Task: estimate the the Bethe-Salpeter equation (on r2SCAN's bands) result for Pb(BF4)Cl in Pmn21 (gap: HSE06).
Answer: E_b^BSE (lowest singlet exciton) 0.936 eV, first bright exciton energy above S_1 0.000 meV, splitting between the lowest singlet and the first non-dark singlet 0.000 meV, total oscillator strength of the lowest bright exciton 6.19 per nm³, oscillator strength of the first bright exciton along its strongest polarization direction 18.6 per nm³ and singlet–triplet energy gap ΔE_ST 300.3 meV

Q: What does r2SCAN meta-GGA give for CaPd4Au8 in I4/mmm?
A: The formation enthalpy is -0.26 eV per atom.

Task: estimate the Ziman's formula (on r2SCAN's electron-phonon coupling, with PBEsol's spin-orbit correction) result for HfZr2Si2 in P4/mbm.
Answer: phonon-limited TCR at 300 K (r2SCAN, including any SOC correction) 0.373 % per K

Q: What does r2SCAN+rVV10 give for the (310) facet of In5Bi3 in I4/mcm?
A: The work function is 4.16 eV.

Q: What does HSE06 hybrid DFT give for Ruddlesden–Popper Sr3Sn2O7 in Cmc21?
A: The computed energy band gap is 4.12 eV.

Q: What does Boltzmann equation in r2SCAN, with Cd's mass set to 65.4 give for Cd2Zn2TeSe3 in C2 (temperature: 300, mass of: Cd, mass: 65.4)?
A: The off-diagonal share of the phonon thermal conductivity at 300 K from r2SCAN Boltzmann transport with one atomic species assigned a different mass is 1.82 %, the 4-phonon to total scattering rate ratio τ_4ph⁻¹/τ_tot⁻¹ for heat-carrying modes with one element's mass rescaled (phonon BTE, r2SCAN, 300 K) is 17.5 %, the phonon mean free path at 50% cumulative lattice thermal conductivity at 300 K (BTE, r2SCAN, one element's mass changed) is 98.8 nm, the a-axis lattice thermal conductivity κ_lat at 300 K with mass substitution on one element (r2SCAN, phonon BTE) is 6.68 W/(m·K), the phonon thermal conductivity along the b axis at T = 300 K from r²SCAN Boltzmann transport calculations with the mass of one atomic species modified is 6.73 W/(m·K) and the lattice thermal conductivity along the c axis at 300 K (BTE, r2SCAN, one element's mass modified) is 6.81 W/(m·K).

Task: estimate the HSE06 hybrid DFT result for Ba3Fe3SbSi2O14 in P321.
Answer: computed smallest direct band-gap energy E_g,dir 4.30 eV

Task: estimate the r2SCAN meta-GGA result for Sc2CoCuSn2 in P-4m2.
Answer: formation enthalpy -0.50 eV per atom

Q: What does HSE06+D3 give for CdBe4Te5 in I-4m2?
A: The formation enthalpy is -0.42 eV per atom.

Task: estimate the r2SCAN+rVV10 result for InGaBi2 in P-4m2.
Answer: formation enthalpy 0.05 eV per atom

Q: What does r2SCAN meta-GGA give for the (130) surface of Hf3GeC in Cmcm?
A: The work function is 4.08 eV.

Q: What does r2SCAN meta-GGA give for TiV2C2 in Immm?
A: The shear elastic modulus is 149 GPa and the Young's modulus E is 363 GPa.

Q: What does HSE06 hybrid DFT give for CuGeAsS in R3m?
A: The lattice thermal conductivity along the most conductive direction at 300 K from the Boltzmann transport equation with HSE06 is 12.99 W/(m·K).

Q: What does G0W0 from r2SCAN give for K2Ti4O9 in C2/m?
A: The smallest direct bandgap in single-shot GW (G₀W₀) with spin–orbit effects is 5.38 eV and the computed minimum direct gap minus fundamental gap from G0W0 with spin-orbit coupling is 0.05 eV.

Q: What does an optimally tuned hybrid (PBE-based) give for Al4CO4 in Cmc21?
A: The min. direct gap minus E_g (optimally tuned hybrid DFT) is 0.15 eV, the tuned fraction of short-range exact exchange is 32.9 % and the Wannier function spread (tuning orbital) is 3.68 Å².

Task: estimate the a learned potential, in random cells that it relaxed and DFT didn't result for Ga2GeS in I-42d (pair: Ge S).
Answer: ordering energy ΔE_ord from a machine-learned interatomic potential, in cells optimised with that potential and not with DFT 80 meV/atom

Task: estimate the r2SCAN meta-GGA result for CuIn3Sb2Te2 in P-4m2.
Answer: B_0 46 GPa

Q: What does r2SCAN+rVV10 give for TlIn5S7 in P21/m?
A: The a-axis lattice thermal conductivity at 300 K (r2SCAN, phonon BTE) is 0.71 W/(m·K), the r2SCAN lattice thermal conductivity κ_L in the b direction at 300 K from the phonon Boltzmann equation is 1.40 W/(m·K), the lattice thermal conductivity along the c axis at 300 K (BTE, r2SCAN) is 0.58 W/(m·K), the MFP below which phonons contribute 50% of κ_lat at 300 K (r²SCAN, BTE) is 7.9 nm, the Tr(κ_L)/3 of the isotopically pure material at 300 K (BTE, r2SCAN functional) is 0.90 W/(m·K) and the Γ_4ph/Γ_total of heat-carrying phonons at 300 K (r2SCAN, BTE) is 12.1 %.

Q: What does r2SCAN meta-GGA give for SrCa(O2)2 in C2?
A: The D_calc is 3.84 g cm⁻³ and the signed distance to the hull of all other phases (positive above) is 17 meV/atom.

Task: estimate the r2SCAN meta-GGA result for Ti3PdC2 in P63/mmc.
Answer: atomic volume 12.2 A^3/atom

Task: estimate the HSE06 hybrid DFT result for zinc-blende CdSe in F-43m.
Answer: net spin moment 0.00 μ_B/atom

Q: What does Boltzmann equation in r2SCAN, with Zn's mass set to 24.3 give for LiNbO3-type ZnSnO3 in R3c (temperature: 300, mass of: Zn, mass: 24.3)?
A: The off-diagonal share of the phonon thermal conductivity at 300 K from r2SCAN Boltzmann transport with one atomic species assigned a different mass is 4.00 %, the 4-phonon to total scattering rate ratio τ_4ph⁻¹/τ_tot⁻¹ for heat-carrying modes with one element's mass rescaled (phonon BTE, r2SCAN, 300 K) is 10.0 %, the phonon mean free path at 50% cumulative lattice thermal conductivity at 300 K (BTE, r2SCAN, one element's mass changed) is 56.8 nm, the a-axis lattice thermal conductivity κ_lat at 300 K with mass substitution on one element (r2SCAN, phonon BTE) is 9.30 W/(m·K), the phonon thermal conductivity along the b axis at T = 300 K from r²SCAN Boltzmann transport calculations with the mass of one atomic species modified is 9.30 W/(m·K) and the lattice thermal conductivity along the c axis at 300 K (BTE, r2SCAN, one element's mass modified) is 10.44 W/(m·K).

Task: estimate the r2SCAN meta-GGA result for Er2GeO5 in P21/c.
Answer: B_0 133 GPa

Q: What does rev-vdW-DF2 give for Bi2O2(C4O4) in P-1 (without spin polarization)?
A: The formation enthalpy is -0.86 eV per atom.